DFT results

magnesium cadmium tungsten nitride (MgCd2WN4) [#121] was studied in r2SCAN, where its average electron effective mass equals 0.55 m_0.